Computed values

LDA run on Zn6SeS5 (P-62m) finished: atomic volume = 15.9 Å^3/atom
r2SCAN run on LaHf2Cd3In6 (C2/m) (remark: without LO-TO splitting) finished: highest-frequency Γ mode without LO–TO splitting = 187 cm^-1
PBEsol run on Ag2CuGeS4 (I-4) finished: atomic volume = 20.1 Å^3/atom
LDA run on NaLaRuH6 (F-43m) finished: electron effective mass m* = 0.69 m0
PBEsol+D3(BJ)+SOC run on InAlPSb (P2221) (remark: doubtful: the gap is so narrow that the bands may be inverted) finished: electron effective mass m* = 0.09 m0
r2SCAN run on SrAl2O4 (Pnma) finished: density ρ = 4.803 g/cm3, average nearest-neighbour interatomic distance = 1.998 angstrom, cell parameter a = 9.231 angstrom, b lattice parameter = 2.906 angstrom, c = 10.60 angstrom, mean bond length between the Sr site and its 8 nearest neighbours = 2.501 angstrom
PET-OMat-S (machine-learned potential) run on ordered Mo0.75W0.25C (Cm) finished: atomic volume = 11.4 Å^3/atom
PBEsol run on LiAgCu (P3m1), on the lattice of PdAgCu finished: room-temperature resistivity = 6.8 μΩ cm
HSE06 run on Cu2NiPbO4 (P2/m) (remark: not the ground state) finished: largest atomic spin magnetic moment = 1.743 μB
PBEsol run on SrCa2MgO4 (Cmmm) finished: reciprocal of the direction-averaged inverse hole effective mass = 0.847 m0, Hill-averaged shear modulus GH = 69.79 GPa, polycrystalline Young's modulus (Hill) = 173.9 GPa, highest Γ-point phonon frequency of the simulation cell = 484.1 cm^-1, Poisson's ratio (Voigt–Reuss–Hill average) = 0.246, polycrystalline longitudinal sound velocity = 7.188 km s⁻¹
LDA run on MgLu3O (Pm-3m), +3% biaxial strain in the (111) plane, other dimensions held finished: near-Fermi-level density of states (DOS, window half-width ≈ 0.2 eV) = 0.614 states/eV per atom
LDA run on Na2HgSnSSe3 (Cm) finished: electron effective mass m* = 0.14 m0